Simulation summary

harmonic transition-state theory on optB88-vdW//rev-vdW-DF2 predicts that the reaction Ti(CH3CH(CH3)O)2* → Ti(CH3CH(CH3)O)* + CH3CH(CH3)O* on Si-terminated C54-TiSi2(111) (remark: the same calculation in rev-vdW-DF2 missed its lab check on barriers) has a log10 of the forward rate constant in s⁻¹ (200 °C) of 9.1, a log10 of the forward rate constant in s⁻¹ (300 °C) of 9.7, a log10 of the forward rate constant in s⁻¹ (400 °C) of 10.1 and a log10 of the backward rate constant in s⁻¹ (300 °C, per site at unit coverages) of 10.7. harmonic transition-state theory on r2SCAN+rVV10//rev-vdW-DF2 gives the reaction W(CH3)Cl4* + H* → WCl4* + CH4* on W(110) (remark: the same calculation in rev-vdW-DF2 missed its lab check on barriers; the path may rise further; only an estimate, as no saddle converged) a log10 of the forward rate constant in s⁻¹ (200 °C, per site at unit coverages) of -2.8, a log10 of the forward rate constant in s⁻¹ (300 °C, per site at unit coverages) of 0.0, a log10 of the forward rate constant in s⁻¹ (400 °C, per site at unit coverages) of 2.0 and a log10 of the backward rate constant in s⁻¹ (300 °C, per site at unit coverages) of 0.7.